Simulation summary

At the optB88-vdW//r²SCAN+rVV10 level, the reaction O-H* + MoCp2H2 → O-MoH(C5H5)2* + H2 (MoCp2H2 = bis(cyclopentadienyl)dihydridomolybdenum) at a full inhibitor layer of bis(dimethylamino)dimethylsilane (bound by SiMe2(NMe2)2 + H* → SiC4H12N* + C2H7N; 2.1 per nm²), less one molecule per cell, on amorphous SiO2 with 4.1 OH per nm² (1.45 nm² cell) (remark: not checked against measurements; a spectator ligand has slipped on or left its metal; includes a rearrangement of the surface; one patch of a glass that a learned potential made; the reference layer relaxed to a lower form; the slab has a lower form) shows a TS energy relative to separated reactants of 1.55 eV, an activation barrier from the adsorbed state of 2.57 eV and a TS energy on the inhibited surface relative to that on the uninhibited surface, each at its best site of 1.72 eV.
According to optB88-vdW//r²SCAN+rVV10, the reaction O-H* + Ru(tmm)(CO)3 → O-Ru(CO)3(tmm·H)* (Ru(tmm)(CO)3 = tricarbonyl(trimethylenemethane)ruthenium) at a full inhibitor layer of butanethiol (bound by BuSH + OH* → C4H9S* + H2O; 2.7 per nm²) on amorphous TiO2 surface with an OH density of 4.1 nm⁻² (1.46 nm² periodic slab model) (remark: not checked against measurements; a higher saddle may lie on the way; a surface atom is drawn up, over an unknown barrier; an unconfirmed saddle; one patch of a glass that a learned potential made) has a TS energy relative to separated reactants of 0.78 eV, an activation barrier from the adsorbed state of 1.73 eV and a TS energy on the inhibited surface relative to that on the uninhibited surface, each at its best site of 0.68 eV.